D019 Ni₃In was studied in HSE03, where its N(E) within ~0.4 eV of EF equals 0.407 states/eV per atom, its spin polarization P close to the Fermi level equals -37.27 % and its largest local spin magnetic moment μ_spin equals 0.671 Bohr magnetons.

The (010) surface of Ge3Si (P21/m) (11.8 Å film, hydrogen-capped) was studied in LDA, where its EA equals 3.68 eV.

Within HISS+SOC, TiSnPtSe₆ (P312, No. 149) is found to have a calculated bandgap energy of 0.96 eV.

TiPd₉Al₂ (P4/mmm, No. 123) was studied in r2SCAN+SOC, where its N(E) within ~0.4 eV of EF equals 0.589 states/eV per atom.

Within BLYP+SOC, Fe_Al in Ca₃AlO (Pm-3m, No. 221) (12.5% Fe-doped) (remark: doubtful) is found to have a total spin moment per cell of 1.626 Bohr magnetons.

Within rev-vdW-DF2, C substituting for S (site 2 of 2) in Y6SbP2S3 (P-1) (1 in 9) is found to have a N(E) within ~0.4 eV of EF of 0.279 states/eV per atom.

The (100) surface of Ba2SnBi2 (P4/mbm) (21.0 Å film) was studied in LDA, where its calculated bandgap energy equals 0.00 eV.

Within r2SCAN+SOC, Zr_La in La₂NiCuGe₂ (P-6m2, No. 187) (1-in-8 replacement) is found to have a N(E) within ~0.4 eV of EF of 0.613 states/eV per atom.

PtSnV₂Se₈ (C2/m, No. 12) was studied in r2SCAN+D3(BJ) (remark: doubtful: it includes the strain energy of another functional's geometry), where its enthalpy of formation equals -0.55 eV atom⁻¹.

W₂Pt₂AgAu (Imma, No. 74) was studied in HSE06, where its N(E) within ~0.4 eV of EF equals 0.334 states/eV per atom.

When bulk Pb5S2I6 (C2/m) is measured, the optical gap is 2.0 eV (single crystal, 298 K, approximate value, reflectance). A 2D form of Pb₅S₂I₆ (C2/m, No. 12) (1L nanosheet) was studied in HSE12s, where its calculated bandgap energy equals 2.96 eV.

Within HSE06, the (010) surface of Li2BrI (Cm) (10.8 Å film) is found to have an ionization energy of 7.28 eV.

BaCoSi₂ (Pmmn, No. 59) was studied in LDA (remark: doubtful: it includes the strain energy of another functional's geometry), where its enthalpy of formation equals -0.61 eV atom⁻¹.

A sheet of Te2Se (P63mc) (1 layer) was studied in r2SCAN+D4, where its electron effective mass m* equals 0.11 m_e.

Within optPBE-vdW, V_Al⁰ (site 4 of 6) in Ta₂NbNi₃Al₆ (Cm, No. 8) (36-atom supercell) is found to have a N(E) within ~0.4 eV of EF of 0.717 states/eV per atom.

Within HISS+SOC, CsBr₂ (110) (I4/mmm, No. 139) (13.8-Å-thick slab) is found to have an EA of 3.02 eV.